tetragonal CaCoNiSi2 (I-4m2)
functional: GGA-PBEsol
logarithmically averaged phonon energy ħω_log: 24.0 meV
twice the first moment of the Eliashberg function α²F(ω): 203 meV²

Ba2Ta5O9 (P4/mmm)
functional: GGA-PBEsol
logarithmically averaged phonon energy ħω_log: 30.2 meV
twice the first moment of the Eliashberg function α²F(ω): 313 meV²